Formula & Space group & Method & Remark & Energy of mixing from MgTaN2 and MgNbN2 in the R-3m structure [meV/atom] \\
\hline
monoclinic Mg$_3$N$_6$Nb$_2$Ta & C2/m & TM & doubtful: it includes the strain energy of another functional's geometry & -4.131 \\